Computed values

Q: What does r2SCAN+rVV10 give for ZrO2 in the antipolar Pbca structure, dual-substituted on the cation sublattice with 12.5% Ga and 12.5% Nb (zero pressure, one Zr24Ga4Nb4O64 SQS)?
A: The effective coordination number around Ga is 5.6, the mean bond length of gallium atoms is 2.033 Å, the effective coordination number around Zr is 6.8, the mean bond length of zirconium atoms is 2.142 Å, the effective coordination number around Nb is 6.6 and the mean bond length of niobium atoms is 2.045 Å.